Computed values

| Crystal | Symmetry | Case | Functional | Remark | Result |
|---|---|---|---|---|---|
| Sr2In3Bi2 | C2/m | - | GGA-PBEsol | - | density of states within about 0.2 eV of the Fermi level 0.486 states/eV per atom |
| Pt₂YMgSi₂ (112̄0) surface | P3̄m1, no. 164 | thickness t = 6.3 Å | v2-sregTM | doubtful | density of states within about 0.2 eV of the Fermi level 0.583 states/eV per atom |
| Co₄Fe | - | (0001) surface slab, approximately 8 Å thick, {111} in cubic notation, with manganese replacing the outermost cobalt | GGA-PBEsol | - | density of states within about 0.2 eV of the Fermi level 0.882 states/eV per atom; spin polarisation near the Fermi level -57.64 %; largest spin moment on one atom 3.784 μB |
| AlCu₂Co | C2/m, no. 12 | - | HSE06 | - | density of states within about 0.2 eV of the Fermi level 0.267 states/eV per atom; spin polarisation near the Fermi level -15.15 %; largest spin moment on one atom 1.854 μB |